{"compound": "tetragonal NaLiAg2HfS4", "space_group": "P-42m", "method": "AM05", "polycrystalline transverse sound velocity [km s⁻¹]": 1.670, "θD from elastic constants [K]": 192.0}
{"compound": "cubic perovskite BaSiO3", "space_group": "Pm-3m", "method": "DFT-PBEsol", "Voigt-Reuss-Hill Poisson ratio ν_VRH": 0.224, "longitudinal wave speed cL in a polycrystal [km s⁻¹]": 7.651, "polycrystalline transverse sound velocity [km s⁻¹]": 4.561, "θD from elastic constants [K]": 678.5}
{"compound": "monoclinic Nb9Fe2Ru", "space_group": "C2/m", "system": "-1% biaxial strain in the (001) plane", "method": "LDA (VWN)", "average DOS within approximately ±0.4 eV of the Fermi level [states/eV per atom]": 0.832}
{"compound": "cubic CdZn3O4", "space_group": "P-43m", "method": "DFT-r2SCAN", "formation energy [eV atom⁻¹]": -1.49}
{"compound": "SnMn2S6", "space_group": "P-3m1", "system": "on the lattice of TiMn2S6", "method": "DFT (LDA)", "average DOS within approximately ±0.2 eV of the Fermi level [states/eV per atom]": 0.366, "spin polarization ratio near the Fermi energy [%]": -33.54, "highest spin magnetic moment among all atomic sites [Bohr magnetons]": 2.756}
{"compound": "L12 CrNi3", "system": "-1% uniaxial strain along [001]", "method": "MS-PBEl", "average DOS within approximately ±0.2 eV of the Fermi level [states/eV per atom]": 0.961, "average electron speed at the Fermi level [10⁵ m/s]": 2.113, "spin polarization ratio near the Fermi energy [%]": 72.91, "highest spin magnetic moment among all atomic sites [Bohr magnetons]": 2.582, "strain energy Es [meV/atom]": 0.479, "applied uniaxial stress (σ > 0 for tension) [GPa]": -1.901}
{"compound": "orthorhombic AlNbO4", "space_group": "Pnc2", "system": "+0.8% uniaxial strain along [100]", "method": "DFT (LDA)", "strain energy Es [meV/atom]": 0.609, "applied uniaxial stress (σ > 0 for tension) [GPa]": 2.487}
{"compound": "triclinic CaThIBr5", "space_group": "P1", "method": "r2SCAN+D3(BJ)", "formation energy [eV atom⁻¹]": -2.20}